Simulation summary

| compound | symmetry | case | functional | remark | result |
|---|---|---|---|---|---|
| F-43m GaSb with [Te_Sb] = 1.1×10²¹ cm⁻³ (6.25% of Sb sites) | - | periodic array of neutral dopants, at the undoped r2SCAN+rVV10 lattice, no spin-orbit coupling | HSE06 on r2SCAN geometries | not checked against measurements | conduction band energy at the L point with respect to the CBM in the pristine host 0.178 eV; change with doping in the height of the L valley above the conduction band edge 0.054 eV; energy above the CBM of the electron valley 0.81 of the way from the zone center to X, without doping 0.527 eV; doped-minus-undoped energy of the conduction valley at fraction 0.81 along Γ–X, each referenced to its own band edge 0.064 eV |
| first-order saddle point for F diffusion into the Si-terminated tetragonal WSi2(112) surface | - | the most weakly bound atom of an adsorbed layer of 4.8 F atoms/nm² (4 per cell), with the others left on the surface, between its most stable site up to 2.15 Å deep and that 2.15 to 4.3 Å deep | rev-vdW-DF2 | - | largest shift in a host atom's position caused by all fluorine atoms in the cell 0.69 Å; total host strain energy E_strain from all F atoms in the cell 3.01 eV |
| indium zinc oxide (amorphous, 1 In per 1 Zn) | - | In atom (bonded to 5 O at 2.06 to 2.19 Å), defect-free, quenched sample 7 | r2SCAN with semicore states | such values missed their lab check, which had only other elements; a learned potential made the glass; the sign means little, as η is near 1 | QCC C_Q for In-115 100 MHz |
| monoclinic Ga2O3 | - | Li–Ti defect pair (LiGa–TiGa), charge +2, spin 3/2, on the Ga site with 4 O at a mean 1.84 Å and the Ga site with 6 O at a mean 2.00 Å, about Cs symmetry, nucleus: O with 3 Ga at 1.86 to 1.99 Å, 4.9 Å from the atom with the most spin, mean of 2 alike | r2SCAN on HSE06 geometries | the ground state is unsure; in a test radical the isotropic part was over 25% off the all-electron value | isotropic ¹⁷O HFCC -15.0 MHz; anisotropic ¹⁷O hyperfine coupling constant b (A∥ = a + 2b) -10.0 MHz |
| non-crystalline In–Ga–Zn oxide with [In]:[Ga]:[Zn] = 1:3:6 | - | O atom (bonded to 1 Ga and 3 Zn; 3.63 Å from the defect) at an O vacancy (charge 0; the missing O was bonded to 1 Ga and 3 Zn; nearest metals Zn at 1.5 Å, Ga at 2.2 Å, Zn at 2.4 Å, Zn at 2.6 Å and Ga at 3.1 Å) | HSE06 on r2SCAN geometries | such values missed their lab check; a learned potential made the glass; it may ionize in a larger cell | NQCC C_Q for ¹⁷O 2.39 MHz |
| cubic SiC (3C, F-43m) with 3.12% of the carbon atoms replaced by oxygen (1.5×10²¹ cm⁻³) | - | periodic array of neutral dopants, at the undoped r2SCAN lattice, site symmetry 3m, no spin-orbit coupling | LAK on r2SCAN geometries | the same calculation in HSE06 missed its lab check; another form is close in energy, and other methods may prefer it | optical effective mass of the undoped host in the rigid-band approximation at the same electron concentration 0.419 mₑ; bare plasma frequency ωp of the pristine host under rigid-band n-type doping to the same carrier density 3.15 eV |
| amorphous Ga-Zn oxide (Ga:Zn = 2:1) | - | O atom (bonded to 2 Ga and 2 Zn; to 2 Ga and 1 Zn without the defect; 2.59 Å from the defect) at an O vacancy (charge 0; the missing O was bonded to 2 Ga and 1 Zn; nearest metals Ga at 1.4 Å, Ga at 1.6 Å, Zn at 2.4 Å, Ga at 3.1 Å and Ga at 3.3 Å) | HSE06 on r2SCAN geometries | such values missed their lab check; a learned potential made the glass | NQCC C_Q for ¹⁷O -4.18 MHz |
| Cl diffusion along the Σ5 (001) twist grain boundary in fcc Ir | - | - | r²SCAN | this method missed its lab check | migration energy of the Cl–vacancy pair on Ir sites along [310] 2.49 eV; migration energy of the Cl–vacancy pair on Ir sites along [-130] 2.49 eV |
| HfSiO4 | I4_1/amd, no. 141 | Al–H defect pair (Al_Si–H_i), charge +1, spin 1/2, about C1 symmetry, nucleus: Al with 4 O at 1.68 to 1.81 Å, part of the defect, 1.81 Å from the atom with the most spin | DD-PBE0 on HSE06 geometries | - | ²⁷Al CQ -19.6 MHz; ∫(ρ↑ − ρ↓) dV over the atom's Voronoi cell -0.003 electrons |
| a single Sb adatom on bare AlN(10-10) | - | - | r2SCAN+rVV10 | - | shortest distance to an N atom at the most stable adsorption site 2.19 Å; had at the global-minimum site (zero at the clean surface's outermost atom) 1.95 Å; Bader charge in the most favourable adsorption site -0.12 e; adatom local spin magnetic moment, magnitude, by Hirshfeld analysis at the energetically most favorable site 0.79 Bohr magnetons |
| amorphous Ga-Zn oxide (Ga:Zn = 1:1) | - | Zn atom (bonded to 4 O; 3.33 Å from the defect) at an O vacancy (charge 0; the missing O was bonded to 1 Ga and 2 Zn; nearest metals Ga at 1.5 Å, Zn at 1.8 Å, Zn at 2.1 Å, Ga at 2.8 Å and Ga at 3.3 Å) | LAK on r2SCAN geometries | such values missed their lab check; a learned potential made the glass | nuclear quadrupole coupling constant C_Q of ⁶⁷Zn 21.5 MHz |
| gaseous BMe2Et | - | name: ethyldimethylborane | binary-encounter-Bethe (BEB) theory on G0W0 levels//ωB97X-D3(BJ) | not checked against measurements | Maxwell-averaged electron ionisation rate coefficient ⟨σv⟩ at Te = 2 eV 2.3e-16 m³/s; Maxwell-averaged electron ionisation rate coefficient ⟨σv⟩ at Te = 3 eV 2.3e-15 m³/s; Maxwell-averaged electron ionisation rate coefficient ⟨σv⟩ at Te = 5 eV 1.7e-14 m³/s; Maxwell-averaged electron ionisation rate coefficient ⟨σv⟩ at Te = 10 eV 9.9e-14 m³/s |
| Cu | Fm-3m, no. 225 | ordered alloy with Rh on 1 of 16 Cu sites, neutral Cu15Rh cell of symmetry Im-3m, in tension along [110], other stresses relaxed | RPBE | not checked against measurements; earlier instabilities weren't tested | theoretical tensile strength, taken at the first true-stress peak 4.71 GPa; engineering tensile strain at peak stress 7.5 %; relative change in theoretical tensile strength σth vs. the pure host 6.3 % |
| Si dangling bond (two O neighbors and one Si neighbor) near the interface between SiO2 and Si0.75Ge0.25(110) pseudomorphically strained to Si | - | 1.4 Å into the amorphous SiO2 from interface 1, total charge 0, reaction: Si-F + H2O → Si-OH + HF | HISS | one path at one site in one model; an end point may not be fully relaxed; the path dips below its start; the reactants have a lower arrangement; not checked against measurements | forward activation energy 0.53 eV; reaction energy -0.51 eV |
| Sb-site-doped InSb (F-43m) with 4.5×10²⁰ S atoms per cm³ (3.12% of that sublattice) | - | periodic array of neutral dopants, at the undoped r2SCAN+rVV10 lattice, no spin-orbit coupling | LAK on r2SCAN geometries | the same calculation in HSE06 missed its lab check | theoretical change in Eg with doping (host-like valence edge to host-like conduction edge) -0.162 eV |
| GaN(10-10) with coadsorbed NH2 and H, one on each first-layer Ga and N atom, respectively | - | Cl atom (bonded to Hf; one of 2 alike) of intact adsorbed HfCl4, coverage 1.01 per nm² | PBEsol ΔSCF on r2SCAN+rVV10 geometries | its lab check passed, but had no case like this | Cl 2p3/2 BE (vs. E_vac of the adsorbate-free surface, one-point calibration to experiment) 202.54 eV |
| clean rutile SnO2(110) | - | ordered monolayer of the phosphonic acid C4H11O3P (R-PO(OH)2 → RPO3H* + H*, R = butyl, H* on a surface anion), 4.66 molecules per nm², 2 per cell | rev-vdW-DF2 | not checked against measurements; sensitive to the slab's thickness; not every molecule is bonded to the surface; protons moved, so the layer isn't quite the equation's product | reaction energy per molecule relative to the uncoated surface and gas-phase molecules (negative = favorable) -2.82 eV; reaction energy per unit area relative to the uncoated surface and gas-phase molecules (negative = favorable) -13.1 eV/nm² |
| amorphous In-Zn oxide (In:Zn = 5:1) | - | In atom (bonded to 6 O at 2.15 to 2.39 Å), defect-free, quenched sample 3 | r2SCAN with semicore states | such values missed their lab check, which had only other elements; a learned potential made the glass | QCC C_Q for In-115 157 MHz |
| beta-Si3N4 | P6_3/m, no. 176 | C–C defect pair (CSi–CSi), net spin 1 μB at charge +1 and 0 μB at charge 0, in a metastable form at charge +1 | HSE06 | the pair isn't bound at some charges; such energies were too low in their lab check | Eem for electron capture at q = +1 (vertical, if radiative) 4.15 eV; optical ionization energy (vertical) for hole detrapping from charge +1 1.61 eV |
| InN(0001) with H background coverage around the reaction site | - | reaction AlCH3(g) + NH2* → NH(AlH(CH3))* (insertion in a surface bond) at a surface In atom, H on three top atoms in four, a neighbouring In bears H, 1.30 nm² cell | rev-vdW-DF2//r2SCAN+rVV10 | not checked against measurements; its electronic state is in doubt; the path was followed in a higher electronic state; the surface has already gained unpaired spins; the surface rearranged as it relaxed | forward reaction barrier from the adsorbed state 1.42 eV |
| gallium zinc oxide (amorphous, 5 Ga per 1 Zn) | - | O atom (bonded to 3 Ga; 2.76 Å from the defect) at interstitial H (charge -1; as H on metal; nearest metals Zn at 1.6 Å, Ga at 1.8 Å, Ga at 2.7 Å, Ga at 2.8 Å and Ga at 2.8 Å) | r²SCAN | such values missed their lab check; a learned potential made the glass; usually not the lowest form at this charge | NQCC C_Q for ¹⁷O 6.04 MHz; asymmetry parameter of the nuclear quadrupole interaction 0.16 |
| the gas-phase protolysis InCl2I + HI → InClI2 + HCl | - | - | r2SCAN-D4//ωB97X-D3(BJ) | the same calculation in ωB97M-V missed its lab check on activation energies; the saddle lies below the separated products | enthalpy of the singlet transition state relative to the separated reactants at 298 K -31.9 kJ/mol |
| isolated Ti adatom on Al(110) | - | - | GGA-PBEsol | the same calculation in r2SCAN+rVV10 missed its lab check on barriers; the adatom is metastable, as it's lower once it enters or rearranges the surface | adatom migration barrier for hopping in the second most favourable direction 1.804 eV; activation energy for adatom exchange with a surface atom 0.075 eV |
| cubic BAs | F-43m | C on As's site next to C on As's site, charge 0, Cs symmetry, local vibrational mode: the 11th highest of 12 found about its light atoms, in a phonon gap | r²SCAN | its lab check passed, but had no case like this; the structure may be metastable in r2SCAN; a nearby empty level may soften the modes too much; further local modes may be missing | ¹²C→¹³C isotope shift of the harmonic frequency with both defect C atoms substituted -5.4 1/cm |
| Al(CH3)2Cl* → Al(CH3)2* + Cl* on Al-precovered Al/Co-terminated CoAl(110) (14.3 Al/nm²) | - | 0.91 nm² cell | rev-vdW-DF2 | this method missed its lab check on clean surfaces' barriers; further bonds break past the saddle | energy of the activated complex relative to the reactant in the gas phase -1.41 eV |
| reaction Si2H6* + Cl* → SiH3SiH2* + HCl* on Si-terminated IrSi(011) (axes b < a < c) precovered with 8.9 Cl per nm² | - | 1.57 nm² cell | harmonic transition-state theory on optB88-vdW//rev-vdW-DF2 | the same calculation in rev-vdW-DF2 missed its lab check on clean surfaces' barriers | log10 of the site-normalized forward rate constant in s⁻¹ at unit coverages, 200 °C -3.7; log10 of the site-normalized forward rate constant in s⁻¹ at unit coverages, 300 °C -1.0; log10 of the site-normalized forward rate constant in s⁻¹ at unit coverages, 400 °C 0.8; log10 kb (s⁻¹ per site, unit coverages) at 300 °C -4.9 |
| aqueous reaction of the HF2⁻ anion with Zn(OH)(H2O)2-OZn(OH)(H2O)2 (a model cluster for oxides of In, Ga, Zn or Sn, including IGZO and ITO) that breaks the Zn-O bond | - | 3 further explicit waters, etchant at 1 mol/L, a path on which the metal first binds the new group | PBE0-D3(BJ)/SMD//B3LYP-D4 | this method missed its lab check; includes the metal's uptake of water; the metal may hold too few waters; forms with a further bridge, which can be much lower, were left out | Gibbs energy change at 25 °C from the separated reactants to the first intermediate (bond uncleaved, metal bearing a new group other than water) -37.6 kJ/mol; Gibbs free energy of TS2 (Zn–F bond formation) relative to the separated reactants at 25 °C -3.4 kJ/mol; Gibbs free energy change at 25 °C from the separated reactants to the second intermediate, with the bond intact and a new non-water ligand on the metal center -35.3 kJ/mol; Gibbs energy of the third transition state relative to the separated reactants (Zn-O forms and Zn-O breaks, 25 °C) 15.5 kJ/mol |
| clean Re(0001) | - | ordered monolayer of the carboxylic acid C5H10O2 (R-COOH → RCOO* + ½ H2, R = butyl) | BEEF-vdW on rev-vdW-DF2 geometries | this kind of calculation missed its lab check | surface density that minimises the energy per adsorbed molecule (3.81, 4.36 and 5.08 compared) 5.08 molecules/nm² |
| clean α-Al2O3(0001) surface | - | surface O atom (bonded to 3 Al, and to S of the adsorbate; level with the adsorbate-free surface's top heavy atom) beside intact adsorbed SF4, coverage 0.73 per nm² | r2SCAN ΔSCF on r2SCAN+rVV10 geometries | its lab check passed, but had no case like this; partly dissociated, with a bond stretched by over 18%; at best metastable, as a reacted form is lower | O 1s BE (vs. E_vac of the adsorbate-free surface, one-point calibration to experiment) 536.51 eV; O 1s binding energy shift relative to the substrate peak 1.17 eV; O 1s initial-state shift vs. the substrate line 1.45 eV; final-state contribution to the O 1s core-level shift relative to the substrate peak -0.28 eV |
| clean (10-10) facet of wurtzite-phase ZnO | - | reaction WF5* → WF4* + F* (further dissociation; following WF6 → WF5* + F*; the grafted W is bonded to one O of the surface), 1.34 nm² cell | HSE06-D3(BJ)//r2SCAN+rVV10 | not checked against measurements; the initial surface has a lower form | reaction energy (ΔE_rxn) 0.10 eV; reaction energy to the product at the most stable site found -1.37 eV |
| a-Si2N2O bearing 1.7 NH2, 3.4 OH and 3.4 NH nm⁻², after adsorption of 0.8 HF nm⁻² | - | 1.18 nm² cell | HSE06//r2SCAN+rVV10 | a rebuilt layer, which a real surface needn't reach; one patch of a glass that a learned potential made; the starting surface has a lower form | vacuum-level shift ΔE_vac from the unmodified surface, with the slab-interior potential as reference 0.12 eV |
| indium gallium oxide (amorphous, 1 In per 1 Ga) | - | O atom (bonded to 3 In at 2.15 Å), defect-free, quenched sample 6 | LAK on r2SCAN geometries | such values missed their lab check; a learned potential made the glass | NQCC C_Q for ¹⁷O 2.36 MHz |